{"compound": "unpassivated germanium (100) in the p(2×2) tilted-dimer structure", "system": "surface Ge atom (bonded to 3 Ge, and to N of the adsorbate; 0.4 Å below the adsorbate-free surface's top heavy atom) beside the adsorbed product of the step Ta(NMe2)5 → Ta(NMe2)4* + NMe2*, adsorbed at a surface density of 0.78 × 10¹⁴ per cm²", "method": "HSE06 ΔSCF on r²SCAN+rVV10 geometries", "remark": "its lab check passed, but had no case like this; a 3p hole stands in for the 3d one; the product may have lower forms", "core-level Ge 3d5/2 binding energy (from the vacuum level of the adsorbate-free surface, calibrated to one measured line) [eV]": 34.04, "core-level Ge 3d5/2 binding-energy shift (relative to the substrate's own line) [eV]": 0.21}
{"compound": "clean p(2×2)-reconstructed Si0.5Ge0.5(100) surface with asymmetric dimers", "system": "surface Ge atom (bonded to 3 Si, and to Sn of the adsorbate; 0.5 Å below the adsorbate-free surface's top heavy atom) beside reacted Sn(NMe2)4 (split into C6H18N3Sn (on Ge and Si) and C2H6N (on Si)), adsorbed at a surface density of 0.82 × 10¹⁴ per cm²", "method": "HSE06 ΔSCF on r²SCAN+rVV10 geometries", "remark": "its lab check passed, but had no case like this; one random arrangement of the alloy; a 3p hole stands in for the 3d one; other products may be lower", "core-level Ge 3d5/2 binding energy (from the vacuum level of the adsorbate-free surface, calibrated to one measured line) [eV]": 34.41, "core-level Ge 3d5/2 binding-energy shift (relative to the substrate's own line) [eV]": 0.47}